Task: estimate the r2SCAN result for an O atom (bonded to 2 Ga and 1 Zn; 3.67 Å from the defect) at interstitial H (charge +1; as a hydroxyl; nearest metals Ga at 2.4 Å, In at 2.6 Å, Zn at 2.8 Å, Ga at 3.2 Å and Zn at 3.3 Å) in InGaZnO₄ in a low-density amorphous state at 4.75 g/cm³ (remark: such values missed their lab check; a learned potential made the glass).
Answer: ¹⁷O quadrupole coupling constant (C_Q) -5.09 MHz and electric field gradient asymmetry parameter 0.72